First-principles data

ScIn2GaN4 (C2/m), +3% isotropic strain within the (010) plane / PET-MAD-S 1.6 (machine-learned potential) / volume 12 Å³ per atom
SrAg2Se2 (P-3m1) / SevenNet-0 (machine-learned potential) / shear modulus (Hill average) 14.54 GPa / Young's modulus (Hill average) 39.47 GPa / elastic constant C11 68.34 GPa / elastic constant C12 33.61 GPa / elastic constant C13 35.59 GPa / elastic constant C33 68.11 GPa
ZrCo2P2 (P-3m1) / AM05 / density of states within about 0.2 eV of the Fermi level 0.828 states/eV per atom
Sr4Ta2O9 (P63/m) / DFT-PBEsol / lowest optical phonon at the zone centre (negative if imaginary) 31.40 cm⁻¹
CoPdNi2 (P4/mmm) / PET-OMat-S (machine-learned potential) / lowest optical phonon at the zone centre (negative if imaginary) 144.8 cm⁻¹
Ba2SrGa2 (P-3m1) / AM05 / density of states within about 0.2 eV of the Fermi level 0.736 states/eV per atom
KBaBi (F-43m) / DFT-PBEsol / bulk modulus 19 GPa
Au7Rh (Fm-3m) / hybrid DFT (HSE06) / computed band gap 0.0 eV